Calculated properties

With GGA-PBEsol, we obtain for Co2Mo3Ru3 (space group Pmm2, orthorhombic) a density of states N(E) averaged over approximately EF ± 0.2 eV of 1.153 states/eV per atom, a spin polarisation near the Fermi level of -11.58 % and a maximum site-projected spin moment of 0.707 μ_B.

With B3LYP, we obtain for CSe2 (space group P4_2/mnm, tetragonal) (at 3 gigapascals) a calculated minimum direct band gap of 2.902 eV.

Calculations on C7H4Br2Se (space group P2_1/m, monoclinic) with HSE06+D3(BJ) yield an electron effective mass m* of 1.29 m0.

With HSE06 hybrid DFT, we obtain for Al5As7Ga3P (space group Pm, monoclinic) a volume per atom of 22.5 Å³ per atom.

With GGA-PBEsol, we obtain for LiCoSe2 (space group R-3m) a formation energy from the elements of -0.61 eV atom⁻¹.

With r2SCAN meta-GGA, we obtain for NbO5Ta (space group Pm, monoclinic) a volume per atom of 13.8 Å³ per atom.

Calculations on CoTaTi (space group Fmmm, orthorhombic) ((010) in-plane biaxial strain of +3%) with r2SCAN meta-GGA yield a density of states N(E) averaged over approximately EF ± 0.2 eV of 1.105 states/eV per atom, a ΔE vs. the undeformed cell of 18.46 meV/atom and a mean in-plane stress σ∥ (positive = tensile) of 6.413 GPa.

With HSE12s, we obtain for N5Ta3 (space group Cmcm, orthorhombic) (uniaxially strained by +1.5% along [001]) a calculated minimum direct band gap of 2.524 eV.

With GGA-PBEsol, we obtain for AlO6SbZn2 (space group R3, rhombohedral) a softest optical mode frequency at q = 0 (negative if unstable) of 112.2 cm⁻¹, a mean high-frequency relative permittivity of 4.346, a polarization-averaged long-wavelength refractive index of 2.085 and a birefringence (ne − no) of -0.030.

With r2SCAN meta-GGA, we obtain for AgCl3Mg (space group P-31m, trigonal) a relative energy vs. the R-3 polymorph of 14.74 meV/atom.

With GGA-PBEsol, we obtain for Cl2CsHgNO3 (space group P6_3/mmc, hexagonal) ((10-10) in-plane biaxial strain of +0.5%) an electron effective mass m* of 1.01 m0.

Calculations on PbZrN2 (space group I-42d) with HSE06 hybrid DFT yield an electron effective mass m* of 0.46 m0.

With DFT-LDA, we obtain for ClF6Rb (space group R-3m, rhombohedral) a directional harmonic mean hole mass ⟨1/mh*⟩⁻¹ of 3.883 m0.

Calculations on I6NbZr (space group P-31m, trigonal) with rev-vdW-DF2 (remark: doubtful: a missing or small moment may come from starting with too little spin, or none) yield a formation energy from the elements of -1.03 eV atom⁻¹.

With DFT-LDA, we obtain for AlV2 (space group Cmcm, orthorhombic) (remark: doubtful: it includes the strain energy of another functional's geometry) a formation energy from the elements of -0.13 eV atom⁻¹.

With PET-OMAD-S (machine-learned potential), we obtain for Al5AsP4 (space group R-3m, rhombohedral) an elastic stiffness constant C44 of 64.24 GPa, a Voigt-Reuss-Hill Poisson ratio ν_VRH of 0.299, a longitudinal wave speed cL in a polycrystal of 6.930 km s⁻¹, a S-wave velocity of the polycrystalline material of 3.710 km s⁻¹ and a Debye characteristic temperature from elastic data of 486.5 K.